First-principles data

Calculations on the reaction MoO(acac)2(OH)* → MoO2(acac)2* + H* on Mo(111) (acac: acetylacetonate) with optB88-vdW//rev-vdW-DF2 (remark: the same calculation in rev-vdW-DF2 missed its lab check; close to its periodic image, so may depend on the cell's size; the barrier may be far too high, as the path may not begin at the reactant's lowest pose) yield an ETS − EIS, with the adsorbed reactant as initial state of 1.72 eV.
With rev-vdW-DF2, we obtain for the reaction TiCpCl3* → TiCl3* + (Cp)* on Si-terminated C54-TiSi2(111) precovered with 8.8 Si per nm² (1.36 nm² cell) (remark: this method missed its lab check on clean surfaces' barriers) an ETS − EIS, with the adsorbed reactant as initial state of 1.58 eV and an energy of the activated complex relative to the reactant in the gas phase of 1.00 eV.
Calculations on the reaction Co(iPr-amd)* → Co(CH3CH(CH3)NC(CH2)NCH(CH3)CH3)* + H* on Co/Si-terminated CoSi2(110) (iPr-amd: N,N'-diisopropylacetamidinate) with optB88-vdW//rev-vdW-DF2 (remark: the same calculation in rev-vdW-DF2 missed its lab check; a much lower path may exist) yield an ETS − EIS, with the adsorbed reactant as initial state of 1.77 eV.
With rev-vdW-DF2, we obtain for the reaction Ru(chd)(CO)* → Ru(chd)* + CO* on Ru/Si-terminated CsCl-type RuSi(110) precovered with 14.4 Si per nm² (0.97 nm² cell, chd: 1,3-cyclohexadiene) (remark: this method missed its lab check on clean surfaces' barriers; the surface itself rearranges; the saddle has no imaginary mode on a rigid slab) an ETS − EIS, with the adsorbed reactant as initial state of 1.20 eV.
Calculations on the reaction RhCl3* → RhCl2* + Cl* on Si-terminated MnP-type RhSi(011) (axes b < a < c) precovered with 8.2 I per nm² (1.58 nm² cell) with RPBE//rev-vdW-DF2 (remark: the layer rearranges into a higher form than its reference, and a lower one may exist; the saddle has no imaginary mode on a rigid slab) yield an ETS − EIS, with the adsorbed reactant as initial state of 0.53 eV.
With optB88-vdW//rev-vdW-DF2, we obtain for SiF3N(CH3)2_ad → N(CH3)2_ad + SiF3_ad on ZrSi2(021) (Si-term., c < a < b) (remark: the same calculation in rev-vdW-DF2 missed its lab check; DFT didn't follow the whole path) an ETS − EIS, with the adsorbed reactant as initial state of 0.57 eV and an energy of the activated complex relative to the reactant in the gas phase of -0.04 eV.
Calculations on the reaction Pt(CH3C(O)CHC(CH2)O)(acac)* → Pt(acac)* + CH3C(O)CHC(CH2)O* on Si-terminated PtSi(011) (axes b < a < c) (acac: acetylacetonate) with rev-vdW-DF2 (remark: this method missed its lab check) yield an ETS − EIS, with the adsorbed reactant as initial state of 0.36 eV.
Calculations on the reaction Ni(CH2CHCH2)(Cp)* → Ni(CH2CHCH)(Cp)* + H* on Ni/Si-terminated NiSi(111) precovered with 7.8 Ni per nm² (1.16 nm² cell) with rev-vdW-DF2 (remark: this method missed its lab check on clean surfaces' barriers; an adsorbed state may be short-lived; the barrier may be far too high, as the path may not begin at the reactant's lowest pose) yield an ETS − EIS, with the adsorbed reactant as initial state of 0.95 eV.